DFT results

monoclinic ZrO2 [P21/c], Te on O's site, charge -1, spin 1/2, on the O site with 3 Zr at a mean 2.09 Å, about C1 symmetry, nucleus: Zr with 6 O at 2.11 to 2.26 Å and 1 Te at 2.60 Å, with the most spin by PBEsol on HSE06 geometries (remark: hardly checked against measurements for such a metal; much of the isotropic part may be the PAW potential's error; the isotropic part is numerically unsure by about 3 MHz; the orbital term is left out, and may be large; the isotropic part lacks core polarization) → ⁹¹Zr isotropic hyperfine coupling constant 37.5 MHz
HfZrO4 [Pc], Sr on Hf's site next to Y on Hf's site, polar orthorhombic phase, Hf and Zr in alternate (001) planes, charge 0, spin 1/2, about C1 symmetry, nucleus: Zr with 7 O at 2.08 to 2.30 Å, 2.11 Å from the atom with the most spin by DD-PBE0 on HSE06 geometries (remark: a lower, rearranged state exists; the isotropic part is numerically unsure by about 3 MHz; the isotropic part lacks core polarization) → ⁹¹Zr isotropic hyperfine coupling constant 10.7 MHz